gaseous CoF3⁺, sextet, cation of: cobalt trifluoride; r2SCAN-D4//ωB97X-D3(BJ) (remark: a ground state's spin is unsure); electronic energy of the S = 3/2 state relative to the S = 5/2 state 0.00 eV